First-principles data

Within PBEsol, monoclinic LuBrI2 in P21/m (remark: doubtful) is found to have a harmonic average of the effective mass of holes over crystal directions of 0.520 mₑ.
Within LMBJ, cubic AlIrTaLi in F-43m is found to have a harmonic average of the effective mass of holes over crystal directions of 0.291 mₑ.
Within HSE06+D3(BJ), triclinic C4F12P2 in P-1 (remark: doubtful) is found to have a harmonic average of the effective mass of holes over crystal directions of 3.014 mₑ.
Within PBEsol, orthorhombic Ca2SbF in Pmmn is found to have a harmonic average of the effective mass of holes over crystal directions of 0.262 mₑ, a shear modulus (VRH average) of 25.16 GPa, a Hill-averaged Young's modulus of 64.02 GPa, a ν_H of 0.272 and a longitudinal acoustic velocity (polycrystalline average) of 4.654 km/s.
tetragonal Na2RbCsS2 in P4mm was studied in r2SCAN, where its harmonic average of the effective mass of holes over crystal directions equals 1.376 mₑ.
cubic InIrHfMg in F-43m was studied in PBEsol, where its harmonic average of the effective mass of holes over crystal directions equals 0.552 mₑ, its shear modulus (VRH average) equals 52.21 GPa, its Hill-averaged Young's modulus equals 140.2 GPa, its C11 equals 172.0 GPa and its C12 equals 135.8 GPa.
Within PBEsol, triclinic GaAsS3Se in P1 is found to have a harmonic average of the effective mass of holes over crystal directions of 0.798 mₑ, a shear modulus (VRH average) of 12.90 GPa, a Hill-averaged Young's modulus of 31.78 GPa, a ν_H of 0.231 and a longitudinal acoustic velocity (polycrystalline average) of 3.163 km/s.
NaLiSe in P42/mmc was studied in LDA, where its harmonic average of the effective mass of holes over crystal directions equals 0.661 mₑ.
MnHfF6 in R-3 was studied in HSE06 (remark: doubtful), where its harmonic average of the effective mass of holes over crystal directions equals 1.636 mₑ.
Mg2In3GaO8 in R-3m was studied in r²SCAN+D4, where its harmonic average of the effective mass of holes over crystal directions equals 1.359 mₑ.
Within r2SCAN, tetragonal ordered K1.5Na0.5Se in P-4m2 (remark: doubtful: two programs disagree under PBEsol) is found to have a harmonic average of the effective mass of holes over crystal directions of 3.236 mₑ.
Within PBEsol, trigonal WPbBaO6 in P312 (remark: doubtful) is found to have a harmonic average of the effective mass of holes over crystal directions of 2.827 mₑ.
Within r²SCAN+D4, orthorhombic Ag2RbH3 in Immm is found to have a harmonic average of the effective mass of holes over crystal directions of 0.446 mₑ.
Within PBEsol, rhombohedral Al4BN5 in R3m is found to have a harmonic average of the effective mass of holes over crystal directions of 0.757 mₑ.
hexagonal AlRbPH in P63mc was studied in PBEsol, where its harmonic average of the effective mass of holes over crystal directions equals 0.912 mₑ, its shear modulus (VRH average) equals 26.03 GPa, its Hill-averaged Young's modulus equals 64.39 GPa, its C11 equals 88.05 GPa and its C12 equals 33.95 GPa.
Within HLE17, orthorhombic ordered Mg0.5Zn0.5Se in Pmn21 is found to have a harmonic average of the effective mass of holes over crystal directions of 0.712 mₑ.